Q: What does r²SCAN+rVV10 give for (0001)-oriented wurtzite Al0.67Sc0.33N between short-circuited rhodium-terminated RhAl(001) electrodes (8 cation planes thick, ordered alloy with zigzag chains of the rarer cation, CsCl-type RhAl strained to fit the film, abrupt single-domain model, polarized from bottom to top, with one N moved from the film's outermost layer into the electrode at the bottom interface, one per 83 Å², neutral cell, planes counted from the interface that the polarization points away from) (remark: not checked against measurements; the electrode is strained by up to 5.3%)?
A: The layer-resolved defect-induced band shift vs. EF (cation layer 7) is -0.06 eV and the layer-resolved defect-induced band shift vs. EF (cation layer 8) is -0.04 eV.

Task: estimate the r²SCAN+rVV10 result for a short-circuited TiN(111)/Hf0.5Zr0.5O2(001)/TiN(111) capacitor with a polar Pca2_1 film and Ti-terminated electrodes (8 cation planes thick, ordered alloy, rock-salt TiN strained to fit the film, abrupt single-domain model, polarization counted from cubic fluorite, polarized from bottom to top, with one added O atom between cation planes 3 and 4 from the bottom, one per 79 Å², neutral cell, planes counted from the interface that the polarization points away from) (remark: not checked against measurements; the film became distorted at an interface).
Answer: layer-resolved defect-induced band shift vs. EF (cation layer 7) 0.22 eV and layer-resolved defect-induced band shift vs. EF (cation layer 8) 0.06 eV